{"formula": "TiNi3Al4", "sg": "I4/mmm", "xc": "MEAM (force field)", "remark": "doubtful: it relaxed to a cell whose proportions differ from the given one's by over 8%", "VRH shear modulus G [GPa]": 65.03, "VRH-averaged elastic modulus E [GPa]": 170.3, "elastic stiffness constant C11 [GPa]": 248.4, "elastic stiffness constant C12 [GPa]": 52.83, "elastic stiffness constant C13 [GPa]": 136.6, "elastic stiffness constant C33 [GPa]": 201.4}
{"formula": "Au2Ca2PSb", "sg": "P3m1, #156", "case": "neutral vacant P site, 24-atom supercell, elemental reference states", "xc": "r²SCAN+SOC", "remark": "doubtful: it includes the strain energy of another functional's geometry", "defect formation energy [eV]": 2.1}
{"formula": "BaPt2Zn2 intermetallic", "sg": "I4/mmm, #139", "case": "(100) surface, 10.8 Å thin film", "xc": "HSE06 hybrid DFT", "remark": "doubtful", "N(E) within ~0.2 eV of E_F [states/eV per atom]": 0.228}
{"formula": "Mg2VI6 (magnesium vanadium iodide)", "sg": "P-31m, #162", "xc": "rVV10", "B_0 [GPa]": 21}
{"formula": "NiIn2 intermetallic", "sg": "Fddd, #70", "xc": "DFT (PBEsol)", "wavenumber of the lowest-lying optical phonon at the Brillouin zone centre (negative if imaginary) [cm⁻¹]": 52.38}
{"formula": "ScTiNi2 intermetallic", "sg": "P4/mmm, #123", "xc": "DFT-LDA", "N(E) within ~0.2 eV of E_F [states/eV per atom]": 1.019, "Fermi-surface average of v_F [10⁵ m/s]": 3.148}
{"formula": "La6NO5", "sg": "C2/m, #12", "xc": "r2SCAN meta-GGA", "lattice constant a [Å]": 6.331, "unit-cell edge length b [Å]": 10.97, "cell parameter along the c axis [Å]": 6.337}
{"formula": "K2ZrTaO6", "sg": "Fm-3m", "xc": "OFR2", "N(E) within ~0.4 eV of E_F [states/eV per atom]": 0.485}
{"formula": "Ru7IrSi8 (ruthenium iridium silicide)", "sg": "Fmmm, #69", "case": "neutral Ir-on-Si antisite defect (next to 8 Ru), 32-atom supercell", "xc": "HSE06 hybrid DFT", "remark": "doubtful", "N(E) within ~0.4 eV of E_F [states/eV per atom]": 0.225}
{"formula": "AgSe2O5", "sg": "P-1, #2", "case": "Ag-site Cd, 1 of 4 replaced", "xc": "r²SCAN+D3(BJ)", "ΔE_sub [eV]": -2.4}
{"formula": "Pt2Pd3Zn2 intermetallic", "sg": "C2/m, #12", "case": "(100) surface, 13.1 Å thin film", "xc": "HSE06 hybrid DFT", "remark": "doubtful: it includes the strain energy of another functional's geometry", "specific surface energy [J/m2]": 1.7}
{"formula": "YbPt2B (ytterbium platinum boride)", "sg": "P6_222, #180", "xc": "DFT (PBEsol)", "computed band-gap energy [eV]": 0.0}
{"formula": "CaPtGe (calcium platinum germanide)", "sg": "P-62m, #189", "xc": "HSE06 hybrid DFT", "remark": "doubtful: it includes the strain energy of another functional's geometry", "ΔH_f [eV per atom]": -0.9}
{"formula": "CsLa2CuSe4 (cesium lanthanum copper selenide)", "sg": "Cmcm, #63", "case": "Se-site Sb (next to 1 Cu), 1 of 16 replaced", "xc": "r2SCAN meta-GGA", "ΔE_sub [eV]": 3.2}
{"formula": "TaRh2 intermetallic", "sg": "Cmcm, #63", "case": "(001) surface, 9.7 Å thin film", "xc": "DFT (PBEsol)", "specific surface energy [J/m2]": 2.8}
{"formula": "GaIn3Se3S", "case": "two-dimensional (2D) nanosheet", "xc": "DFT-LDA", "computed widest gap in the density of states around E_F [eV]": 1.330, "computed occupied-unoccupied gap [eV]": 1.330}
{"formula": "Sc4HfN5", "sg": "Immm", "case": "B substituting for N (site 3 of 3), 20% B", "xc": "TM", "N(E) within ~0.4 eV of E_F [states/eV per atom]": 0.295}
{"formula": "HfZrMoZn intermetallic", "sg": "P4mm, #99", "case": "(110) surface, 7.1 Å thin film", "xc": "HSE12+SOC", "computed band-gap energy [eV]": 0.0}
{"formula": "Sc5GeS5", "case": "(100)-cut slab, thickness t ≈ 11 Å (ordered-cell indices), Y substitution at the outermost Sc sites", "xc": "DFT (PBEsol)", "mean distance to the closest neighbouring atom [Å]": 2.580, "thickness between the outermost atoms [Å]": 9.816, "d_NN between a substituted site and the rest of the film [Å]": 2.573}
{"formula": "Ba2ZnO3 (barium zinc oxide)", "sg": "C2/c, #15", "case": "O-site C (site 1 of 4), 1 of 12 replaced", "xc": "HSE06 hybrid DFT", "ΔE_sub [eV]": 7.3}
{"formula": "cubic spinel Zn2GeO4", "xc": "vdW-DF-C09", "harmonic mean of the directional hole effective masses [m₀]": 1.192}
{"formula": "hcp Ag", "sg": "P63/mmc", "case": "Ni substituting for Ag, 1 in 36", "xc": "r2SCAN meta-GGA", "remark": "doubtful", "ΔE_sub [eV]": 1.0}
{"formula": "hexagonal PdTe", "case": "(11-20) surface, 12.5 Å thin film", "xc": "HSE06 hybrid DFT", "remark": "doubtful: it includes the strain energy of another functional's geometry", "specific surface energy [J/m2]": 0.4}
{"formula": "SrCaZnP2", "sg": "Cmc21", "case": "(100) surface, 8.2 Å film", "xc": "HSE06 hybrid DFT", "mean distance to the closest neighbouring atom [Å]": 2.569, "slab thickness d between the centres of the outermost atoms [Å]": 6.475, "shortest interatomic distance [Å]": 2.327}